Calculated properties

With PET-MAD, by classical dynamics, we obtain for NaYSi$_2$O$_4$(OH)$_4$ (P1) (element: H, temperature: 600, vacancies: 2) (remark: an upper limit) a log₁₀ of the hydrogen self-diffusion coefficient (or its upper limit) from molecular dynamics with a universal machine-learning potential at 600 K with 2% of H sites vacant of -7.09 cm²/s and a log₁₀ σ_H (ionic, 600 K, 2% of H sites vacant, universal-potential MD, value or upper limit) of -2.20 S/cm.